Simulation summary

Compound  Space group  System  Functional  Result
NaGaH8  I-4  -  HSE06  theoretical energy band gap 6.8 eV
dicalcium silicide (Ca₂Si)  #225  compare: structure  PBE against the same structure  PBE energy relative to the lower-energy structure reported in the trial 14 meV/atom
MgPd  #123  nonmagnetic calculation  r²SCAN  shear modulus G 38 GPa; Young's modulus of elasticity 102 GPa
NbBO4  I41/amd  -  r2SCAN+U  net spin moment 0.0 μ_B/atom